## S2 Ti1 [I4$_{1}$/amd], Ru replacing Ti (Ru$_{\mathrm{Ti}}$), 1/8 substitution
PBEsol results
remark: doubtful
cell spin magnetic moment: 0.223 Bohr magnetons
maximum site-projected spin moment: 0.140 Bohr magnetons

## H3 Li2 N2 Na1 [Pm], C replacing N (C$_{\mathrm{N}}$) (4-fold site), 1/8 substitution
optB88-vdW results
cell spin magnetic moment: 1 Bohr magnetons
maximum site-projected spin moment: 0.587 Bohr magnetons

## Be2HgZn3S6 [C2], (100) surface, 5.6 Å film
HSE06 results
calculated min. direct gap: 3.256 eV

## MgPd4Sb [C2/m], neutral Sb-on-Pd antisite (next to 2 Mg, 7 Pd and 3 Sb), 36-atom cell, from the pure elements
PBEsol results
E$_{f}$: 0.50 eV

## Al4 As4 Ga1 Sb1 [I$\bar{4}$m2]
PBEsol results
formation energy from the elements: -0.32 eV/atom

## Bi1 Cu4 Mg1 [F$\bar{4}$3m], Mn replacing Cu (Mn$_{\mathrm{Cu}}$), 1/16 substitution
LDA results
remark: doubtful
density of states within about 0.4 eV of the Fermi energy: 0.382 states/eV per atom

## Si4C [C2], neutral C vacancy, 40-atom cell, Si-rich
rSCAN results
remark: doubtful: it includes the strain energy of another functional's geometry
E$_{f}$: 2.80 eV

## LaGa2Si2 [P-3m1]
PBEsol results
cell volume per atom: 21.2 Å^3/atom

## Li3 Ni2 O6 Sb1 [C2/m], neutral vacant Ni site (Va$_{\mathrm{Ni}}$), 36-atom host supercell
PBEsol results
cell spin magnetic moment: 8 Bohr magnetons
maximum site-projected spin moment: 1.510 Bohr magnetons

## Hf3 Si2 [P4/mbm], Cd replacing Hf (Cd$_{\mathrm{Hf}}$) (6-fold site), 1/18 substitution
HSE06 results
substitutional energy: 3.04 eV

## NiGeO3 [R-3]
r2SCAN results
average electron effective mass: 1.65 m0

## Ag1 Hf1 Ta1 [P4/nmm], (100) slab, 13.5 Å slab
r2SCAN+D3(BJ) results
density of states within about 0.2 eV of the Fermi energy: 0.900 states/eV per atom

## Lu2 Mg1 O6 Ti1 [P2$_{1}$/c]
SOGGA results
hole effective mass m$_{h}$* harmonically averaged over directions: 1.292 m0

## Ca2 Pt4 Sc1 Si3 [C222], neutral Si on the Pt site (Si$_{\mathrm{Pt}}$) (site 2 of 3), 30-atom host supercell
PBEsol results
density of states within about 0.4 eV of the Fermi energy: 0.521 states/eV per atom

## C1 Mo2 [P$\bar{3}$1m], Co replacing Mo (Co$_{\mathrm{Mo}}$), 1/18 substitution
LDA results
remark: doubtful: it includes the strain energy of another functional's geometry
substitutional energy: 0.91 eV

## Ti4O5 [I4/m]
vdW-DF3-opt2 results
density of states within about 0.4 eV of the Fermi energy: 0.505 states/eV per atom

## hcp Ag [P63/mmc], Cu substituting for Ag, 1 in 36
r2SCAN results
lattice constant a: 2.892 Å
lattice parameter c: 4.752 Å
⟨d$_{NN}$⟩ (dopant site, 12-fold coordination): 2.857 Å
change in average atomic volume: -0.793 %

## Cd3HgSe3Te [P3m1], neutral Cd vacancy (site 2 of 3), 32-atom cell
HSE06 results
calculated largest E$_{g}$ near the Fermi energy: 0.945 eV
calculated ε(lowest unoccupied) − ε(highest occupied): 0.000 eV

## CaSnO3 [Cmcm], (110) surface, 6.0 Å film
HSE06 results
calculated min. direct gap: 3.454 eV

## Al3 As4 Ga1 [R3m], neutral vacant As site (Va$_{\mathrm{As}}$) (site 8 of 8), 48-atom simulation cell, with respect to the elemental phases
r2SCAN results
E$_{f}$: 4.41 eV

## CrRh2 [P63/mmc], (0001) surface, 6.4 Å film
PBEsol results
density of states within about 0.2 eV of the Fermi energy: 0.687 states/eV per atom

## minium (Pb$_{3}$O$_{4}$), Ti replacing Pb (Ti$_{\mathrm{Pb}}$) (3-fold site), 1/12 substitution
CAM-B3LYP results
calculated largest E$_{g}$ near the Fermi energy: 5.619 eV
calculated ε(lowest unoccupied) − ε(highest occupied): 5.619 eV
experiment: undoped Pb3O4 (red lead, P42/mbc): band gap = 2.25 eV

## Ag4 Ge1 Hg2 S6 Si1 Te2 [Pm]
HSE06 results
energy relative to the composition-weighted average of Ag$_{2}$HgGeS$_{3}$Te and Ag$_{2}$HgSiS$_{3}$Te in their Cm forms: 0.727 meV per atom

## Cd3 Mg3 S2 Se4 [P3m1]
HSE06 results
calculated largest E$_{g}$ near the Fermi energy: 2.063 eV
calculated ε(lowest unoccupied) − ε(highest occupied): 2.063 eV

## Ga1 O2 P1 S2 [P1]
HSE06 results
lattice constant a: 5.155 Å
b lattice parameter: 5.401 Å
lattice parameter c: 5.461 Å

## Ba1 Si2 [P4$_{3}$32], Y replacing Ba (Y$_{\mathrm{Ba}}$), 1/8 substitution
HSE06 results
calculated largest E$_{g}$ near the Fermi energy: 0.350 eV
calculated ε(lowest unoccupied) − ε(highest occupied): 0.000 eV
experiment: undoped Ba1 Si2 (phase not stated): band gap = 1.3 eV (approximate value)

## Mn1 Ni1 P1 [P4/nmm], (100) slab, 8.4 Å slab
HSE06 results
total magnetic moment per atom: 1.33 Bohr magnetons per atom

## MgZnIn4O8 [R3m]
r2SCAN results
lattice constant a: 6.344 Å
lattice parameter c: 15.19 Å

## Cs2SnHg2Te4 [C2/m]
SevenNet-0 (machine-learned potential) results
compression modulus: 15 GPa

## Te2 Zr1 [C2/m], (010) slab, 7.7 Å slab
vdW-DF3-opt1 results
remark: doubtful: it includes the strain energy of another functional's geometry
E$_{surf}$: 1.03 J/m2

## Fr1 Li1 Na1 P1 [Pmn2$_{1}$]
PET-MAD-S 1.6 (machine-learned potential) results
cell volume per atom: 29.0 Å^3/atom

## B2 Co1 Fe2 Pt1 [Fmm2], (110) slab, 5.5 Å slab
HISS results
remark: doubtful: the run may have ended in a false, metastable or unconverged electronic or spin state
density of states within about 0.2 eV of the Fermi energy: 0.189 states/eV per atom
spin polarisation in the vicinity of the Fermi level: 38.98 %
maximum site-projected spin moment: 3.254 Bohr magnetons